Computed values

1. gas-phase DI channel e⁻ + GeF(OH)₂ → 2e⁻ + Ge(OH)₂⁺ + F: CCSD(T)//ωB97X-D3(BJ) (remark: not checked against measurements) 0 K thermochemical limit for the reaction 12.88 eV
2. Si(100)-(2×1) with 0.5 ML OH and 0.5 ML H (one of each on every dimer, OH all on one side of the row), band of the symmetric C-H stretch of CH3 bonded to Si (3 modes per cell) at the reacting site after the step O-H* + SiMe3(NMe2) → O-SiMe3* + HNMe2, cell area 1.2 nm²: r2SCAN+rVV10 (remark: the product may have lower forms) mean bond distance of the stretching bonds 1.094 Å, Cartesian spring constant between the bonded atoms along the internuclear axis 30.1 eV/Å²
3. Mg₃Co₂Ga₇ (space group No. 15), relaxed using the r2SCAN functional, a the shortest axis and b the longest: HSE06 + Boltzmann transport with a constant mean free path (remark: not checked against measurements) transverse ordinary magnetoresistance Δρ/ρ0 (three-axis mean, B × mean free path = 100 T·nm) 5.1 %, transverse ordinary magnetoresistance Δρ/ρ0 (three-axis mean, B × mean free path = 1000 T·nm) 100 %, orbital LMR at B × MFP = 100 T nm (mean of three axes) 2.9 %, orbital LMR at B × MFP = 1000 T nm (mean of three axes) 46 %
4. a-SiO₂ (4.1 OH/nm²), reaction [CHO2]* + MoCl5 → Cl* + [CHO2]MoCl4 at a full inhibitor layer of HCOOH (bound by HCOOH + OH* → CHO2* + H2O; 4.1 per nm²), 1.45 nm² supercell: r2SCAN+rVV10 (remark: an unconfirmed saddle; one patch of a glass that a learned potential made; the slab has a lower form) qB(reacting Si, TS) from Bader charge analysis 3.30 e, qB(reacting O, TS) from Bader charge analysis -1.38 e, qB(reacting Mo, TS) from Bader charge analysis 2.15 e, qB(reacting Cl, TS) from Bader charge analysis -0.69 e